compound & symmetry & case & method & result \\
\hline
monoclinic Co$_{8}$PdPtNi$_{4}$ intermetallic & Pm, no. 6 & - & EAM (force field) & shear modulus (Hill average) 62.27 GPa; Young's modulus (Hill average) 167.4 GPa; highest zone-centre vibration of the computed cell 307.9 cm⁻¹; energy of mixing from Co4PtNi2 and Co4PdNi2 in the R3m structure 7.928 meV/atom; Poisson's ratio (Hill average) 0.344; longitudinal speed of sound in a polycrystal 5.068 km/s \\
tetragonal titanium palladium antimonide TiPd$_{5}$Sb & P4/mmm, no. 123 & neutral palladium antisite on the antimony site (Pd$_{Sb}$), 28-atom cell & r2SCAN+D3(BJ) & density of states within about 0.4 eV of the Fermi level 0.268 states/eV per atom \\